{"compound": "Ba3Mg3Pd3ZnCd2", "space_group": "Cm", "method": "MACE-MPA-0 (machine-learned potential)", "G_H [GPa]": 15.34, "Young's modulus (Voigt–Reuss–Hill average) [GPa]": 39.53, "highest zone-center phonon frequency of the computed cell [1/cm]": 247.7, "formation energy referenced to the R3m phases of BaMgPdZn and BaMgPdCd [meV atom⁻¹]": 1.275, "ν_H": 0.289, "longitudinal wave velocity of the polycrystalline aggregate [km/s]": 3.118}
{"compound": "AlCoTi", "space_group": "I4mm, #107", "method": "EAM (force field)", "remark": "doubtful: it relaxed to a cell whose proportions differ from the given one's by over 8%", "G_H [GPa]": 42.61, "Young's modulus (Voigt–Reuss–Hill average) [GPa]": 112.6, "elastic stiffness c11 [GPa]": 178.9, "elastic stiffness c12 [GPa]": 57.78, "elastic stiffness c13 [GPa]": 90.47, "elastic stiffness c33 [GPa]": 117.6}
{"compound": "LaAg4Al2", "space_group": "I4/mmm", "method": "PET-OMat-S (machine-learned potential)", "G_H [GPa]": 27.45, "Young's modulus (Voigt–Reuss–Hill average) [GPa]": 73.87, "elastic stiffness c11 [GPa]": 119.8, "elastic stiffness c12 [GPa]": 75.81, "elastic stiffness c13 [GPa]": 40.52, "elastic stiffness c33 [GPa]": 163.7}
{"compound": "YAgOTe", "space_group": "R-3m", "method": "MACE-MPA-0 (machine-learned potential)", "G_H [GPa]": 27.06, "Young's modulus (Voigt–Reuss–Hill average) [GPa]": 71.45, "elastic stiffness c11 [GPa]": 87.35, "elastic stiffness c12 [GPa]": 47.61, "elastic stiffness c13 [GPa]": 56.39, "elastic stiffness c33 [GPa]": 106.6}
{"compound": "KNaO", "space_group": "R3m, #160", "method": "DFT (PBEsol)", "G_H [GPa]": 16.67, "Young's modulus (Voigt–Reuss–Hill average) [GPa]": 42.32, "elastic stiffness c11 [GPa]": 66.88, "elastic stiffness c12 [GPa]": 20.58, "elastic stiffness c13 [GPa]": 19.75}
{"compound": "AsAuCu₂Se₄", "space_group": "I4̄2m, #121", "method": "MACE-MPA-0 (machine-learned potential)", "G_H [GPa]": 11.82, "Young's modulus (Voigt–Reuss–Hill average) [GPa]": 32.98, "elastic stiffness c11 [GPa]": 67.92, "elastic stiffness c12 [GPa]": 50.45, "elastic stiffness c13 [GPa]": 46.25, "elastic stiffness c33 [GPa]": 56.12}
{"compound": "PrRhSi", "space_group": "P4/nmm", "method": "PET-OMat-S (machine-learned potential)", "G_H [GPa]": 41.42, "Young's modulus (Voigt–Reuss–Hill average) [GPa]": 99.34, "elastic stiffness c11 [GPa]": 172.7, "elastic stiffness c12 [GPa]": 66.30, "elastic stiffness c13 [GPa]": 39.55, "elastic stiffness c33 [GPa]": 35.68}
{"compound": "NaRhTe₂", "space_group": "P3̄m1, #164", "method": "DFT (PBEsol)", "G_H [GPa]": 24.39, "Young's modulus (Voigt–Reuss–Hill average) [GPa]": 62.36, "elastic stiffness c11 [GPa]": 106.1, "elastic stiffness c12 [GPa]": 36.41, "elastic stiffness c13 [GPa]": 31.08, "elastic stiffness c33 [GPa]": 47.97}
{"compound": "Sr6GeO8", "space_group": "Fm-3m", "method": "SevenNet-0+D3(BJ) (machine-learned potential)", "G_H [GPa]": 53.25, "Young's modulus (Voigt–Reuss–Hill average) [GPa]": 134.0, "elastic stiffness c11 [GPa]": 176.4, "elastic stiffness c12 [GPa]": 50.56, "elastic stiffness c44 [GPa]": 47.61, "highest zone-center phonon frequency of the computed cell [1/cm]": 468.8}
{"compound": "HfMoPdZr", "space_group": "P4mm, #99", "method": "SevenNet-0 (machine-learned potential)", "remark": "doubtful: it relaxed to a cell whose proportions differ from the given one's by over 8%", "G_H [GPa]": 22.56, "Young's modulus (Voigt–Reuss–Hill average) [GPa]": 64.73, "elastic stiffness c11 [GPa]": 199.4, "elastic stiffness c12 [GPa]": 148.4, "elastic stiffness c13 [GPa]": 151.7, "elastic stiffness c33 [GPa]": 187.4}
{"compound": "O₆PtSrW", "space_group": "P312, #149", "method": "PET-OMat-S (machine-learned potential)", "G_H [GPa]": 37.33, "Young's modulus (Voigt–Reuss–Hill average) [GPa]": 98.83, "elastic stiffness c11 [GPa]": 179.3, "elastic stiffness c12 [GPa]": 89.21, "elastic stiffness c13 [GPa]": 62.96, "elastic stiffness c33 [GPa]": 101.7}
{"compound": "In₂MgS₄", "space_group": "I4̄, #82", "method": "PET-MAD-S 1.6 (machine-learned potential)", "G_H [GPa]": 16.24, "Young's modulus (Voigt–Reuss–Hill average) [GPa]": 41.85, "elastic stiffness c11 [GPa]": 42.41, "elastic stiffness c12 [GPa]": 27.13, "elastic stiffness c13 [GPa]": 27.77, "elastic stiffness c33 [GPa]": 47.52}
{"compound": "TiRuAs", "space_group": "P-62m", "method": "PET-OMat-S (machine-learned potential)", "G_H [GPa]": 71.16, "Young's modulus (Voigt–Reuss–Hill average) [GPa]": 189.4, "elastic stiffness c11 [GPa]": 301.4, "elastic stiffness c12 [GPa]": 135.3, "elastic stiffness c13 [GPa]": 135.3, "elastic stiffness c33 [GPa]": 267.7}
{"compound": "GaAlSb2", "space_group": "P2/m", "method": "r2SCAN meta-GGA", "G_H [GPa]": 30.74, "Young's modulus (Voigt–Reuss–Hill average) [GPa]": 77.00, "ν_H": 0.253, "empirically estimated Vickers hardness [GPa]": 4.641, "longitudinal wave velocity of the polycrystalline aggregate [km/s]": 4.417, "aggregate shear-wave velocity V_S [km/s]": 2.541, "lab value": "Al0.5Ga0.5Sb (alloy, F-43m): Knoop hardness 335 kgf/mm² (polycrystal)"}
{"compound": "Mo₂NbTaW₄", "space_group": "P4̄m2, #115", "method": "PET-MAD-S 1.6 (machine-learned potential)", "G_H [GPa]": 98.80, "Young's modulus (Voigt–Reuss–Hill average) [GPa]": 254.4, "elastic stiffness c11 [GPa]": 330.7, "elastic stiffness c12 [GPa]": 132.9, "elastic stiffness c13 [GPa]": 134.5, "elastic stiffness c33 [GPa]": 329.5}
{"compound": "TaNb4W", "space_group": "C2/m", "method": "PET-MAD-S 1.6 (machine-learned potential)", "G_H [GPa]": 29.46, "Young's modulus (Voigt–Reuss–Hill average) [GPa]": 81.88, "highest zone-center phonon frequency of the computed cell [1/cm]": 199.1, "formation energy referenced to the C2/m phases of Ta₅W and Nb₅W [meV atom⁻¹]": 3.053, "ν_H": 0.390, "longitudinal wave velocity of the polycrystalline aggregate [km/s]": 3.778}